Calculated properties

crystal & space group & system & method & remark & work function [eV] \\
\hline
AgRu & R-3m & (11-20) surface, 8.1 Å film & r²SCAN & - & 4.26 \\
(100) orthorhombic HfAuN surface & Pmmn, orthorhombic & 9.2 Å film & MVS & - & 3.64 \\
(110) cubic VNi2Al surface & Fm-3m, cubic & 6.1 Å film & HSE06 & - & 4.49 \\
Ta2Pd & Fmmm & (010) surface, 12.8 Å film & optB88-vdW & - & 4.57 \\
(110) tetragonal RuPt2Ni2Al5 surface & P4mm, tetragonal & 4.2 Å film & HSE06 & - & 4.96 \\
(11-20) trigonal TaCrGaC surface & P-3m1, trigonal & 4.5 Å film & r2SCAN+rVV10 & - & 4.05 \\
(100) tetragonal YPt2GaGe surface & P4/nmm, tetragonal & 6.2 Å film & r²SCAN & - & 4.13 \\
(11-20) hexagonal La2Ni3Ge surface & P-6m2, hexagonal & 8.2 Å film & PBEsol & - & 3.65 \\
monoclinic V2MoS6 & C2/m, monoclinic & free-standing 2D crystal, 2 layers & r²SCAN & - & 5.81 \\
TiHg & - & (101) surface slab, about 14 Å thick & WC & doubtful & 3.57 \\
(10-11) rhombohedral Pd2CuIn4 surface & R-3m, rhombohedral & 10.9 Å film & r2SCAN+SOC & - & 4.00 \\
(010) orthorhombic Fe2HfSi2 surface & Pbcm, orthorhombic & 3.5 Å film & TM & doubtful & 4.37 \\
(101) tetragonal Sc3Ir2Ni surface & P4/mmm, tetragonal & 6.0 Å film & r²SCAN & - & 3.44 \\
Fe5Pt4Pd & P4/mmm & (110) surface, 7.6 Å film & HSE03 & - & 4.63 \\
(101) tetragonal Ta5Mo4Pt surface & P4/mmm, tetragonal & 9.5 Å film & r²SCAN & - & 3.64 \\
(0001) hexagonal Mg3Zr4 surface & P63/m, hexagonal & 5.0 Å film & r²SCAN & - & 3.81 \\
(11-20) hexagonal Mo2CSi surface & P-6m2, hexagonal & 5.9 Å film & r2SCAN+SOC & - & 3.99 \\
(11-20) hexagonal CaLaPt4In2 surface & P-6m2, hexagonal & 11.5 Å film & r²SCAN & - & 3.70 \\
(11-20) rhombohedral Cr2AlC surface & R3m, rhombohedral & 5.6 Å film & r²SCAN & doubtful & 4.07 \\
IrIn2O6 & Pnnm & (001) surface, 17.4 Å film & r2SCAN+D3(BJ) & - & 4.96 \\
Ti4AlC2S & P-6m2 & (11-20) surface, 4.7 Å film & GAM & - & 3.88 \\
(10-10) hexagonal PtAs surface & P63/mmc, hexagonal & 6.7 Å film & r2SCAN+D3(BJ) & - & 5.04 \\
(110) cubic ZrCu2Zn surface & Fm-3m, cubic & 6.5 Å film & r2SCAN+D3(BJ) & - & 4.03 \\
RuB & - & (10-10) surface slab, about 12 Å thick, with Ga for the outermost B & r²SCAN & - & 4.18 \\
BaY2Ag3 & - & (110) surface slab, about 8 Å thick (on the ordered crystal's own axes), with Ca for the outermost Ba & HSE06 & - & 3.06 \\
CoCuSn2 & P-6m2 & (11-20) surface, 4.0 Å film & HSE06 & doubtful & 4.33 \\
(110) tetragonal TaAuAg surface & P4/nmm, tetragonal & 6.0 Å film & r²SCAN & - & 4.50 \\
YbPtGe & Pnma & (010) surface, 6.5 Å film & HSE06 & - & 3.86 \\
(100) tetragonal Zr2AuAg surface & I4/mmm, tetragonal & 6.3 Å film & PBEsol & - & 3.92 \\
(100) tetragonal NpOs2Si2 surface & I4/mmm, tetragonal & 6.2 Å film & HSE06 & - & 4.40 \\
Cr2O3 & - & (010) surface slab, about 8 Å thick, with V for the outermost Cr & HSE06 & doubtful: this k-mesh is coarse for a metal & 4.79 \\
(0001) rhombohedral HfPd3 surface & R-3m, rhombohedral & 4.6 Å film & r2SCAN+D3(BJ) & - & 4.80 \\